{"formula": "Rb₂NaAgTiSe₄", "sg": "C222", "case": "8 GPa", "xc": "rMS-RPBEl", "V/N [A^3/atom]": 25.7}
{"formula": "Ti₂Hf₂CN₃", "sg": "Imm2", "case": "using the Ti₂Nb₂CN₃ cell parameters", "xc": "r2SCAN", "average nearest-neighbor distance [angstrom]": 2.141, "average distance from the Hf site to its 6 nearest neighbors [angstrom]": 2.184}
{"formula": "cubic spinel CdIn₂O₄", "case": "[001] axis strained uniaxially by +1%", "xc": "vdW-DF-cx", "E_strained − E_unstrained [meV atom⁻¹]": 0.278, "uniaxial stress (tension positive) [GPa]": 0.649}
{"formula": "CsNaZnO₂", "sg": "C2/c", "xc": "MACE-MPA-0 (machine-learned potential)", "formation energy [eV per atom]": -1.43}
{"formula": "RhAl₂In", "sg": "I-4m2", "xc": "PBEsol", "near-Fermi-level density of states (DOS, window half-width ≈ 0.2 eV) [states/eV per atom]": 0.579, "avg. Fermi velocity v_F [10⁵ m/s]": 4.058, "free-carrier plasma energy averaged over all directions [eV]": 4.854, "basal-plane Drude plasma energy ħω_p [eV]": 5.144, "intraband plasma frequency ω_p (E ∥ c) [eV]": 4.216, "⟨ρλ⟩ (orientational average) [10⁻¹⁶ Ω m²]": 11.76}
{"formula": "Ta₁₀PdPt", "sg": "C2/m", "xc": "PET-OMAD-S (machine-learned potential)", "formation energy [eV per atom]": -0.16}
{"formula": "YGa₄AlN₆", "sg": "P3m1", "xc": "r2SCAN", "lowest zone-center optical phonon frequency (negative if imaginary) [cm-1]": 34.39, "⟨ε_∞⟩": 5.681, "directionally averaged long-wavelength refractive index": 2.384, "linear birefringence (e-ray index minus o-ray index)": -0.071}
{"formula": "CuAl₅", "sg": "Pmmm", "xc": "r2SCAN", "resistivity ρ at 300 K [micro-ohm cm]": 4.5}
{"formula": "AlB₃P₂Sb₂", "sg": "Cmm2", "xc": "r2SCAN", "length of lattice vector a [angstrom]": 7.172, "unit cell dimension b [angstrom]": 7.323, "lattice parameter c [angstrom]": 5.192, "crystal density [g cm⁻³]": 4.444, "average nearest-neighbor distance [angstrom]": 2.151}
{"formula": "In₂AuAg", "sg": "Fm-3m", "case": "using the Mg₂AuAg cell parameters", "xc": "HSEsol", "near-Fermi-level density of states (DOS, window half-width ≈ 0.2 eV) [states/eV per atom]": 0.353}
{"formula": "F", "sg": "C2/m", "case": "1.5 GPa", "xc": "PBEsol+D3(BJ)", "remark": "without LO-TO splitting", "maximum zone-center phonon frequency (no LO-TO splitting) [cm-1]": 938}
{"formula": "ordered K₂Te₀.₅Se₀.₅", "sg": "P4/mmm", "case": "using the Rb₄TeSe cell parameters", "xc": "PBEsol+D3(BJ)-ATM", "lowest zone-center optical phonon frequency (negative if imaginary) [cm-1]": 62.00}
{"formula": "ordered Ba₀.₅Sr₀.₅Au", "sg": "P4/mmm", "xc": "HSE06", "K_0 [GPa]": 35}
{"formula": "Y₂ZrN₃", "sg": "I4/mmm", "xc": "r2SCAN", "V/N [A^3/atom]": 13.7}
{"formula": "CaZrP2O8", "sg": "C2/m", "xc": "MACE-MPA-0 (machine-learned potential)", "Hill shear modulus [GPa]": 42.70, "modulus of elasticity (Hill average) [GPa]": 104.1, "VRH Poisson's ratio": 0.219, "longitudinal acoustic velocity (polycrystalline average) [km s⁻¹]": 6.081, "polycrystalline shear wave velocity [km s⁻¹]": 3.647, "elastic Debye temperature θ_D [K]": 500.2}
{"formula": "HfTaCu", "sg": "P4/mmm", "xc": "PBEsol", "K_0 [GPa]": 162}